First-principles data

compound	space group	functional	r2SCAN square-wire resistivity ρ (w = 8 nm, T = 300 K) [uOhm cm]
Nb4V2Si5	Ibam	r2SCAN	70.9